DFT results

The (20-21) surface of ThMn2Al3 [P6/mmm] was studied in DFT (r2SCAN), where its surface energy equals 1.6 J/m².

Ag2 Cl4 Hg1 Zn1 [I-42m, no. 121] was studied in DD-r²SCANH with spin-orbit coupling, where its excess of the least direct gap over the band gap by DD-r2SCANH equals 1.00 eV.

B2 Co2 Re1 W1 [Pmn21, no. 31] was studied in DFT (r2SCAN), where its formation energy equals -0.3 eV per atom.

Within DFT (r2SCAN), ZrTa5C2 [C2/m] is found to have a formation energy of -0.5 eV per atom.

Cu1 In3 La2 [P6/mmm, no. 191] (temperature: melting, phases: both) was studied in ab initio molecular dynamics (r²SCAN, at a learned potential's melting point), where its volume of the crystal at the calculated melting point, by ab initio dynamics equals 28.10 Å³ per atom.

Y2Mn2Te5 [Cm] was studied in r²SCAN+rVV10, where its energy above competing phases equals 23 meV/atom.

Within r²SCAN+rVV10, La2 O1 Se4 Si1 [P21, no. 4] (no spin) is found to have a formation energy of -2.1 eV per atom.

Within DFT (r2SCAN), Al2 Ga3 N5 [Cmc21, no. 36] is found to have a volume of 11 Å³ per atom.

Within r²SCAN+rVV10, the (-111) Cr1 Cs10 F1 N15 O5 surface [P1, no. 1] (no spin) (remark: perhaps lowered by a distortion) is found to have a surface energy of 0.2 J/m².

Within DFT (r2SCAN), B2 Co13 Y3 [P6/mmm, no. 191] is found to have a density of 7.60 g/cm³, an energy above competing phases of 52 meV/atom, a cohesive energy of 4.95 eV/atom and a states at Fermi level of 0.91 per eV per atom.

Within r²SCAN+U, Ni2 O6 Ru1 Sc1 [R3, no. 146] is found to have a bulk modulus of 194 GPa.

MnCoNi2Si2 [P-3m1] (double counting: fixed, kelvin: 600) was studied in r²SCAN+DMFT at 600 K with a fixed double counting, where its magnetic ions' share of the states at the poorer edge of the gap by DMFT, taken as 0 if there is no gap or a wide band sets it equals 0.00 %.